Relaxed structures from a DFT study of these cases:
- an O vacancy with added H near the interface of amorphous HfO2 on amorphous Al2O3
- an O vacancy near the interface of amorphous HfO2 on amorphous Al2O3

They can include metastable forms and reference structures, such as a clean host or a free molecule. Learned potentials proposed many of the starting structures, and made any amorphous part.

A periodic cell (Al52HHf40O157, charge +2, net moment 1 μB), relaxed in r2SCAN:
250
Lattice="11 0 0 0 11 0 0 0 23.3476" pbc="T T T"
Al 3.311 7.148 0.027
O 0.753 4.497 0.149
Hf 0.057 6.534 0.231
Hf 1.192 9.475 0.328
Hf 4.689 2.269 0.431
O 9.67 3.069 0.512
O 3.758 5.436 0.538
O 2.425 0.142 0.558
O 7.107 7.243 0.637
Hf 8.169 1.831 0.808
Hf 4.502 9.979 0.991
O 10.05 8.207 1.14
Hf 8.068 8.924 1.072
O 1.743 7.589 1.187
O 4.413 7.814 1.347
O 8.585 10.968 1.487
O 7.486 4.96 1.577
O 0.97 1.905 1.676
Hf 5.368 5.795 1.823
O 6.314 9.806 1.791
O 4.415 1.121 2.016
O 5.067 3.734 1.955
O 10.195 5.625 2.023
Hf 0.056 3.735 2.121
O 0.882 9.836 2.355
Hf 2.33 0.683 2.741
O 7.082 1.757 2.656
O 3.45 9.903 2.72
O 1.664 4.357 2.996
Hf 2.893 7.962 3.085
Hf 10.668 8.292 3.119
O 8.442 9 3.159
Hf 8.447 5.246 3.306
O 3.911 6.248 3.324
Hf 7.377 10.857 3.338
O 9.537 3.458 3.53
O 6.6 6.42 3.505
Hf 5.271 2.598 3.645
O 1.171 7.132 3.696
O 3.444 1.816 4.115
O 9.422 6.942 4.186
O 7.074 3.961 4.348
O 1.242 0.802 4.444
O 8.938 0.515 4.499
Hf 2.592 5.086 4.525
O 4.503 4.204 4.592
Hf 7.461 7.908 4.717
O 6.323 9.705 4.692
Hf 8.364 2.481 5.023
O 3.194 8.357 5.049
O 10.778 9.113 4.971
O 6.418 1.555 5.181
Hf 10.73 0.062 5.46
O 1.846 3.481 5.545
Hf 5.776 5.504 5.583
O 7.784 6.02 5.753
O 5.733 7.515 5.849
Hf 2.59 1.594 6.036
O 1.408 6.047 6.015
Hf 4.645 9.253 5.98
O 4.142 0.217 6.061
Hf 10.547 7.187 6.072
O 10.278 2.036 6.168
O 10.11 5.114 6.17
O 8.55 8.625 6.203
O 3.902 5.582 6.681
O 1.41 10.991 6.846
O 4.256 2.76 6.886
O 8.141 3.182 6.881
Hf 0.669 4.13 7.034
Hf 5.616 1.225 7.17
O 0.918 8.191 7.315
O 9.9 10.597 7.405
O 7.701 0.82 7.53
O 6.337 4.997 7.528
Hf 8.459 5.114 7.486
Hf 2.598 6.936 7.547
Hf 7.919 9.832 7.582
O 5.874 10.08 7.659
O 1.606 2.417 7.848
O 3.715 8.66 7.835
O 9.567 6.987 7.855
Hf 9.422 1.788 8.039
Hf 4.705 4.142 8.331
Hf 0.663 9.923 8.337
O 10.084 3.778 8.424
O 1.52 5.38 8.404
O 3.903 0.747 8.648
O 5.881 2.502 8.817
O 4.027 6.039 9.297
O 10.965 0.788 9.366
O 8.432 9.268 9.392
Hf 4.342 9.882 9.39
Hf 2.261 1.577 9.569
O 8.481 5.539 9.592
O 3.172 3.526 9.663
O 2.135 10.335 9.756
O 1.97 7.391 9.907
Hf 9.361 7.418 9.854
O 8.768 2.189 9.963
O 5.874 8.454 10.007
O 0.045 8.574 9.974
Hf 2.251 5.207 10.278
O 5.873 10.997 10.395
Hf 9.487 3.965 10.515
O 0.63 4.115 10.648
Hf 5.574 2.022 10.777
O 5.581 4.094 10.849
Hf 4.737 7.072 10.903
O 3.66 8.808 11.13
Hf 7.256 9.681 11.102
O 3.722 1.533 11.216
H 10.376 6.27 11.204
Hf 10.204 0.842 11.284
Hf 1.557 8.954 11.436
O 1.287 1.575 11.515
O 8.408 7.935 11.537
O 8.274 0.302 11.769
O 3.195 6.053 11.944
O 10.137 2.691 12.075
O 8.289 4.478 12.091
Al 6.546 4.724 12.13
O 6.245 6.494 12.082
O 10.99 10.149 12.091
Al 0.804 3.281 12.23
O 6.474 2.129 12.63
Al 2.732 1.31 12.703
O 1.095 7.488 12.834
Al 10.695 6.373 12.891
Al 7.515 7.39 13.03
O 6.808 9.138 13.003
O 0.508 4.838 13.15
O 2.145 10.486 13.135
Al 8.129 1.374 13.318
O 2.205 3.022 13.317
O 9.038 6.413 13.622
Al 2.777 6.639 13.629
O 4.208 0.732 13.652
O 9.831 0.751 13.682
O 6.6 4.6 13.905
Al 0.339 10.703 13.888
Al 8.383 4.567 14.034
O 3.543 8.245 13.957
Al 5.62 1.619 14.148
Al 3.582 10.073 14.248
O 8.653 2.829 14.293
O 4.383 5.912 14.428
O 7.003 0.53 14.492
Al 1.504 4.123 14.705
Al 6.825 9.772 14.677
O 0.896 1.231 14.845
O 6.747 7.337 14.756
Al 10.228 2.127 14.933
Al 4.899 7.585 15.009
Al 5.369 4.651 15.145
O 1.961 5.867 15.058
O 10.849 9.639 15.199
O 5.166 9.539 15.274
O 5.209 2.844 15.374
O 10.834 3.81 15.38
O 8.23 9.208 15.595
O 8.436 5.21 15.813
O 3.038 10.805 15.767
Al 8.212 7.326 15.899
Al 2.203 1.36 16.037
O 2.412 3.214 15.977
O 9.989 7.092 16.204
O 9.662 1.214 16.332
Al 9.322 10.422 16.365
Al 10.249 5.197 16.463
Al 0.072 8.464 16.506
O 4.307 7.36 16.663
Al 2.291 6.278 16.816
O 5.849 4.921 16.881
Al 4.333 10.319 16.995
Al 5.505 2.413 17.141
O 1.637 7.935 17.153
O 5.292 0.742 17.289
O 7.249 2.863 17.338
Al 7.63 4.672 17.337
O 0.742 5.515 17.351
O 7.366 7.18 17.486
Al 8.508 1.663 17.564
O 10.352 9.697 17.629
O 8.01 10.982 17.603
O 2.493 1.561 17.741
Al 2.548 3.401 17.778
Al 5.614 7.63 17.809
O 3.206 5.189 17.894
O 9.598 4.395 17.955
O 5.53 9.352 18.006
O 2.965 10.081 18.201
O 4.418 3.175 18.409
Al 4.913 4.989 18.464
Al 2.126 8.668 18.693
Al 6.874 10.255 18.7
O 1.182 3.55 18.947
Al 0.17 5.047 19.032
O 9.117 2.066 19.137
O 7.613 5.13 19.076
Al 2.69 0.516 19.25
O 5.329 6.597 19.18
Al 10.699 10.384 19.234
Al 8.008 6.978 19.277
O 0.859 0.644 19.544
O 9.728 6.892 19.515
O 7.645 8.863 19.51
Al 8.823 3.852 19.598
O 0.686 8.998 19.679
O 3.067 7.92 19.948
O 1.122 6.26 19.967
O 6.704 0.438 20.093
Al 1.006 2.312 20.197
O 2.759 1.996 20.289
O 5.363 4.442 20.276
Al 3.986 3.213 20.389
O 9.452 10.789 20.389
Al 8.266 1.288 20.539
O 10.281 4.231 20.547
Al 0.011 7.564 20.455
O 3.779 10.645 20.545
Al 2.693 6.31 20.784
O 7.857 3.058 20.895
Al 5.724 6.099 20.992
O 7.274 6.979 21.022
O 2.99 4.531 21.128
Al 3.983 8.892 21.148
Al 7.252 8.722 21.217
Al 5.285 0.307 21.259
O 5.074 2.247 21.433
O 5.668 9.377 21.548
Al 6.388 3.495 21.657
O 4.324 6.968 21.73
O 0.479 2.405 21.909
Al 9.554 10.63 22.132
O 0.092 8.093 22.174
O 8.479 1.005 22.32
Al 10.377 3.86 22.341
O 6.374 5.101 22.434
O 1.941 6.34 22.437
O 8.404 9.304 22.436
O 9.447 5.537 22.724
O 3.116 8.96 22.792
Al 2.509 4.551 22.9
O 0.091 10.954 22.892
O 5.161 0.381 23.043
O 2.82 2.784 23.24
Al 1.342 1.531 23.277
O 6.621 2.72 23.316
Al 7.778 5.732 23.317

A periodic cell (Al52HHf40O157, charge +3), relaxed in r2SCAN:
250
Lattice="11 0 0 0 11 0 0 0 23.3476" pbc="T T T"
Al 3.291 7.132 0.047
O 0.732 4.494 0.156
Hf 0.027 6.531 0.228
Hf 1.155 9.464 0.336
Hf 4.667 2.252 0.444
O 9.649 3.075 0.504
O 3.727 5.42 0.546
O 2.384 0.129 0.564
O 7.098 7.241 0.628
Hf 8.153 1.829 0.789
Hf 8.037 8.934 1.021
Hf 4.461 9.957 1.023
O 10.02 8.211 1.111
O 1.687 7.569 1.225
O 4.38 7.784 1.376
O 8.563 10.971 1.468
O 7.441 4.945 1.565
O 0.93 1.907 1.665
Hf 5.32 5.787 1.846
O 6.293 9.796 1.758
O 4.374 1.094 2.033
O 5.026 3.719 1.954
O 10.151 5.622 2.01
Hf 0.024 3.734 2.134
O 0.807 9.838 2.353
O 7.017 1.749 2.605
Hf 2.259 0.668 2.737
O 3.372 9.869 2.719
O 1.607 4.377 3.034
Hf 2.804 7.933 3.119
Hf 10.573 8.321 3.109
O 8.421 9.004 3.126
Hf 8.406 5.244 3.284
Hf 7.341 10.87 3.305
O 3.849 6.236 3.369
O 9.499 3.458 3.542
O 6.551 6.404 3.483
Hf 5.193 2.56 3.624
O 1.046 7.149 3.802
O 3.328 1.855 4.07
O 9.369 6.934 4.192
O 1.151 0.788 4.433
O 7.051 3.977 4.357
O 8.887 0.549 4.489
O 4.458 4.175 4.585
Hf 2.558 5.03 4.59
O 6.224 9.706 4.587
Hf 7.399 7.936 4.674
Hf 8.319 2.504 5.045
O 3.086 8.368 5.048
O 10.706 9.108 4.994
O 6.371 1.577 5.133
Hf 10.65 0.051 5.47
Hf 5.707 5.519 5.525
O 1.748 3.447 5.584
O 7.71 6.075 5.734
O 5.655 7.518 5.776
O 4.08 0.201 5.906
Hf 4.573 9.238 5.932
Hf 2.51 1.542 6.011
Hf 10.687 7.135 5.979
O 1.409 5.997 6.113
O 8.394 8.746 6.143
O 10.227 2.028 6.25
O 10.096 5.073 6.226
O 3.844 5.569 6.675
O 4.138 2.725 6.778
O 1.328 10.953 6.833
O 8.168 3.25 6.907
Hf 5.522 1.216 7.068
Hf 0.633 4.062 7.124
O 7.621 0.878 7.425
O 6.257 4.945 7.439
Hf 8.378 5.206 7.391
O 0.945 8.177 7.352
O 9.827 10.637 7.418
Hf 7.832 9.89 7.544
O 5.806 10.092 7.543
Hf 2.578 6.929 7.708
O 9.554 7.045 7.728
O 1.591 2.347 7.885
O 3.757 8.618 7.867
Hf 9.328 1.78 8.06
Hf 4.595 4.128 8.205
Hf 0.58 9.915 8.345
O 3.85 0.669 8.428
O 1.554 5.241 8.504
O 10.142 3.645 8.646
O 5.731 2.518 8.698
O 4.153 5.857 9.335
O 8.469 9.246 9.29
Hf 4.423 9.943 9.345
O 10.757 0.8 9.45
Hf 2.415 1.553 9.541
O 8.419 5.617 9.489
Hf 9.368 7.484 9.705
O 2.087 10.298 9.7
O 3.135 3.465 9.774
O 8.127 2.375 9.897
O 2.275 7.265 9.916
O 0.039 8.523 9.95
O 5.917 8.483 9.968
O 6.179 0.004 10.059
Hf 9.097 3.961 10.43
Hf 2.345 5.21 10.381
Hf 6.026 2.027 10.64
Hf 4.67 7.173 10.808
O 4.087 1.187 10.965
O 5.72 3.974 11
Hf 7.391 9.727 11.012
O 3.735 8.977 11.141
O 0.31 5.409 11.159
Hf 1.635 8.778 11.299
Hf 10.557 0.862 11.42
O 8.363 7.876 11.396
O 1.606 1.388 11.527
O 8.512 0.324 11.685
O 10.398 2.963 11.704
H 0.475 6.266 11.72
O 3.314 6.059 11.986
O 8.286 4.717 12.145
O 6.123 6.568 12.116
O 0.154 10.065 12.064
Al 3.069 0.739 12.325
Al 6.505 4.837 12.251
Al 0.163 4.282 12.606
O 6.637 1.954 12.658
O 1 7.309 12.769
Al 7.418 7.547 12.926
O 6.809 9.264 12.917
O 2.301 10.265 13.104
O 1.74 4.006 13.218
Al 8.242 1.222 13.31
O 4.319 0.592 13.593
O 10.026 0.662 13.646
Al 2.836 6.453 13.649
O 10.291 5.314 13.734
Al 0.535 10.51 13.842
O 8.863 7.365 13.899
O 6.71 4.541 13.988
Al 8.566 4.503 14.001
Al 10.622 7.189 14.025
O 3.55 8.094 14.001
Al 5.74 1.481 14.122
O 8.904 2.753 14.113
Al 3.667 9.927 14.287
O 4.377 5.711 14.494
O 7.133 0.418 14.559
O 6.613 7.475 14.743
Al 6.824 9.634 14.68
O 0.214 9.007 14.773
O 0.994 1.038 14.904
Al 10.381 1.984 14.937
Al 1.619 4.137 14.953
Al 4.853 7.431 15.032
O 1.919 5.92 15.127
Al 5.432 4.489 15.182
O 5.165 9.518 15.307
O 5.326 2.665 15.408
O 0.005 3.608 15.519
O 8.53 5.204 15.746
Al 8.256 7.308 15.679
O 8.24 9.219 15.703
O 3.123 10.751 15.768
Al 2.314 1.287 16.036
O 2.629 3.127 15.951
O 10.19 7.036 15.978
O 9.607 1.176 16.304
Al 10.323 5.101 16.415
Al 0.18 8.459 16.468
Al 9.066 10.475 16.567
O 4.253 7.257 16.683
O 5.874 4.909 16.876
Al 2.387 6.301 16.885
Al 4.365 10.253 17.011
Al 5.6 2.307 17.204
O 1.672 7.924 17.215
Al 7.67 4.801 17.328
O 0.794 5.483 17.334
O 7.301 2.913 17.362
O 7.444 7.056 17.37
O 10.44 9.777 17.439
O 5.408 0.619 17.502
Al 8.6 1.786 17.607
O 2.562 1.513 17.735
Al 5.666 7.535 17.742
O 8.007 0.115 17.79
Al 2.637 3.334 17.809
O 9.604 4.42 17.931
O 3.237 5.121 17.932
O 5.533 9.241 17.944
O 2.994 10.064 18.213
O 4.486 3.114 18.396
Al 4.958 4.931 18.481
Al 2.145 8.671 18.735
Al 6.704 10.349 18.681
O 1.192 3.501 18.901
Al 0.218 5.013 19.013
O 7.626 5.154 19.095
O 5.37 6.567 19.148
O 9.216 2.114 19.181
Al 10.703 10.393 19.176
Al 2.711 0.496 19.266
Al 7.998 7.013 19.256
O 7.57 8.898 19.424
O 0.872 0.632 19.504
O 9.714 6.973 19.459
Al 8.825 3.894 19.618
O 0.653 8.997 19.62
O 1.12 6.262 19.948
O 3.058 7.913 19.986
O 6.676 0.451 20.145
Al 0.988 2.294 20.181
O 2.751 1.997 20.269
O 5.33 4.436 20.282
O 9.454 10.779 20.336
Al 3.964 3.214 20.443
Al -0.001 7.567 20.438
Al 8.267 1.292 20.521
O 10.3 4.269 20.537
O 3.762 10.635 20.568
Al 2.679 6.301 20.808
O 7.83 3.057 20.859
Al 5.737 6.107 20.982
O 7.27 7.019 20.991
O 2.951 4.521 21.145
Al 7.24 8.763 21.153
Al 3.979 8.874 21.186
Al 5.263 0.303 21.298
O 5.046 2.245 21.463
O 5.656 9.379 21.55
Al 6.378 3.487 21.661
O 4.322 6.951 21.737
O 0.462 2.402 21.89
Al 9.558 10.627 22.087
O 0.087 8.093 22.153
O 8.505 1.018 22.291
Al 10.37 3.862 22.34
O 6.393 5.104 22.397
O 1.921 6.342 22.449
O 8.391 9.32 22.389
O 9.427 5.532 22.71
O 3.098 8.938 22.819
Al 2.481 4.536 22.918
O 0.085 10.945 22.863
O 5.12 0.364 23.068
O 2.798 2.767 23.24
Al 1.313 1.521 23.272
O 6.6 2.713 23.306
Al 7.763 5.727 23.323

A periodic cell (Al52HHf40O157, charge +3), relaxed in r2SCAN:
250
Lattice="11 0 0 0 11 0 0 0 23.3476" pbc="T T T"
Al 3.337 7.154 0.021
O 0.781 4.505 0.148
Hf 0.079 6.543 0.229
Hf 1.21 9.486 0.337
Hf 4.705 2.277 0.436
O 9.691 3.076 0.515
O 3.787 5.442 0.527
O 2.44 0.151 0.553
O 7.146 7.255 0.615
Hf 8.187 1.845 0.811
Hf 4.532 9.987 0.984
O 10.085 8.227 1.137
Hf 8.096 8.936 1.076
O 1.769 7.591 1.173
O 4.442 7.819 1.338
O 8.61 10.983 1.48
O 7.497 4.956 1.55
O 1.001 1.917 1.677
Hf 5.378 5.802 1.838
O 6.34 9.816 1.789
O 4.433 1.135 2.016
O 5.085 3.745 1.96
O 10.22 5.648 2.012
Hf 0.101 3.747 2.137
O 0.911 9.825 2.364
O 7.094 1.772 2.649
Hf 2.349 0.691 2.749
O 3.472 9.921 2.687
O 1.681 4.376 3.027
Hf 2.926 7.979 3.06
Hf 10.688 8.281 3.127
O 8.469 9.012 3.157
Hf 8.46 5.243 3.267
O 3.94 6.261 3.329
Hf 7.405 10.878 3.344
O 9.56 3.469 3.519
O 6.633 6.43 3.496
Hf 5.281 2.604 3.653
O 1.214 7.12 3.677
O 3.467 1.814 4.125
O 9.414 6.925 4.187
O 1.252 0.831 4.445
O 7.118 4.005 4.368
O 8.957 0.546 4.499
O 4.509 4.2 4.609
Hf 2.595 5.154 4.579
Hf 7.458 7.926 4.703
O 6.357 9.739 4.711
Hf 8.385 2.512 5.039
O 3.193 8.454 4.985
O 10.792 9.119 4.956
O 6.431 1.587 5.175
Hf 10.745 0.072 5.458
O 1.883 3.507 5.564
Hf 5.723 5.524 5.623
O 7.743 6.103 5.849
O 5.742 7.557 5.83
O 1.293 6.053 6.019
Hf 4.632 9.264 5.997
O 4.158 0.243 6.059
Hf 2.604 1.615 6.055
Hf 10.469 7.192 6.094
O 10.286 2.071 6.181
O 10.023 5.094 6.167
O 8.588 8.623 6.184
O 3.814 5.813 6.468
O 1.406 0.013 6.84
O 8.109 3.174 6.913
O 4.297 2.798 6.981
Hf 0.617 4.104 7.006
Hf 5.634 1.226 7.163
O 0.875 8.201 7.311
O 9.89 10.607 7.398
O 7.705 0.803 7.494
O 6.271 4.99 7.537
Hf 8.413 5.103 7.526
Hf 2.522 6.938 7.58
Hf 7.907 9.82 7.557
O 5.866 10.084 7.664
O 1.593 2.401 7.837
O 3.688 8.66 7.824
O 9.542 6.964 7.881
Hf 9.408 1.776 8.051
Hf 0.637 9.926 8.341
O 10.066 3.769 8.441
O 1.544 5.291 8.36
O 3.888 0.739 8.643
Hf 4.825 4.032 8.57
O 5.957 2.378 8.896
O 4.112 5.931 9.303
O 10.964 0.8 9.364
O 8.377 9.246 9.372
Hf 4.306 9.872 9.385
Hf 2.257 1.574 9.575
O 8.459 5.523 9.611
O 3.13 3.485 9.689
O 2.119 10.316 9.744
O 2.042 7.283 9.896
Hf 9.353 7.431 9.858
O 10.964 8.665 9.947
O 8.757 2.163 9.968
O 5.834 8.437 10.004
Hf 2.232 5.241 10.264
O 5.848 10.944 10.406
Hf 9.475 3.946 10.515
O 0.596 4.165 10.684
O 5.615 4.014 10.782
Hf 5.613 1.906 10.853
Hf 4.65 7.087 10.882
Hf 7.234 9.64 11.097
O 3.734 1.496 11.234
H 10.356 6.302 11.225
O 3.637 8.853 11.16
Hf 10.202 0.81 11.283
Hf 1.533 8.878 11.346
O 1.284 1.577 11.511
O 8.364 7.903 11.532
O 8.255 0.277 11.773
O 3.198 5.996 11.987
O 10.124 2.664 12.072
O 8.265 4.47 12.09
Al 6.518 4.717 12.09
O 6.177 6.474 12.056
O 0.004 10.126 12.09
Al 0.786 3.279 12.229
Al 2.72 1.294 12.708
O 6.484 2.113 12.68
O 1.092 7.454 12.833
Al 10.668 6.365 12.899
Al 7.459 7.361 13.015
O 6.775 9.114 13.007
O 0.441 4.811 13.201
O 2.137 10.502 13.159
Al 8.139 1.347 13.33
O 2.185 3.017 13.323
O 9 6.415 13.634
Al 2.742 6.64 13.623
O 4.208 0.728 13.678
O 9.834 0.727 13.688
O 6.572 4.589 13.88
Al 0.352 10.679 13.875
Al 8.36 4.551 14.007
O 3.525 8.234 13.979
Al 5.626 1.593 14.186
Al 3.562 10.063 14.245
O 8.664 2.821 14.296
O 7.014 0.506 14.517
O 4.359 5.898 14.464
Al 1.5 4.11 14.704
Al 6.822 9.746 14.676
O 6.719 7.314 14.759
O 0.893 1.221 14.856
Al 10.234 2.106 14.935
Al 4.881 7.576 15.012
Al 5.362 4.635 15.139
O 1.949 5.858 15.066
O 10.848 9.629 15.201
O 5.162 9.527 15.292
O 5.216 2.834 15.392
O 10.847 3.784 15.429
O 8.233 9.177 15.582
O 8.437 5.189 15.805
O 3.036 10.79 15.783
Al 8.217 7.301 15.862
Al 2.206 1.352 16.028
O 2.422 3.207 15.978
O 9.999 7.072 16.196
O 9.663 1.197 16.331
Al 9.326 10.404 16.342
Al 10.252 5.195 16.452
Al 0.071 8.455 16.502
O 4.294 7.351 16.676
Al 2.316 6.288 16.805
O 5.846 4.913 16.88
Al 4.355 10.298 16.98
Al 5.508 2.409 17.151
O 1.639 7.933 17.155
O 5.276 0.741 17.293
Al 7.615 4.659 17.314
O 7.253 2.854 17.351
O 0.745 5.53 17.36
O 7.386 7.164 17.475
Al 8.508 1.642 17.557
O 10.342 9.682 17.627
O 8.002 10.966 17.581
O 2.493 1.559 17.741
Al 2.554 3.403 17.772
Al 5.633 7.619 17.796
O 3.203 5.187 17.89
O 9.604 4.4 17.965
O 5.55 9.339 18.009
O 2.987 10.077 18.206
O 4.412 3.173 18.409
Al 4.905 4.989 18.456
Al 2.134 8.662 18.693
Al 6.899 10.236 18.702
O 1.179 3.569 18.935
O 9.141 2.047 19.123
Al 0.163 5.091 19.057
O 7.656 5.124 19.058
Al 2.69 0.522 19.245
O 5.35 6.589 19.167
Al 10.699 10.383 19.223
Al 8.049 6.993 19.259
O 0.86 0.651 19.525
O 9.777 6.842 19.496
O 7.702 8.858 19.502
Al 8.848 3.819 19.597
O 0.694 9.002 19.671
O 3.091 7.929 19.94
O 1.155 6.273 19.971
O 6.725 0.433 20.076
Al 0.982 2.323 20.193
O 5.396 4.442 20.249
O 2.749 2.018 20.269
Al 4.006 3.214 20.377
O 9.469 10.79 20.392
Al 8.283 1.278 20.535
O 10.302 4.212 20.546
Al 0.035 7.569 20.46
O 3.78 10.668 20.535
Al 2.727 6.321 20.784
O 7.863 3.045 20.87
Al 5.751 6.099 20.983
O 7.304 6.978 20.993
O 3.028 4.542 21.114
Al 4.001 8.895 21.146
Al 5.309 0.316 21.245
Al 7.28 8.721 21.211
O 5.09 2.244 21.405
O 5.688 9.387 21.498
Al 6.406 3.488 21.651
O 4.353 6.975 21.718
O 0.494 2.405 21.911
Al 9.569 10.639 22.14
O 0.104 8.094 22.167
O 8.494 1.016 22.316
Al 10.399 3.863 22.358
O 6.406 5.102 22.405
O 1.969 6.344 22.43
O 8.419 9.312 22.432
O 9.472 5.539 22.712
O 3.142 8.966 22.783
Al 2.534 4.558 22.896
O 0.107 10.957 22.894
O 5.172 0.387 23.025
O 2.843 2.791 23.222
Al 1.361 1.537 23.28
O 6.632 2.72 23.304
Al 7.799 5.738 23.301
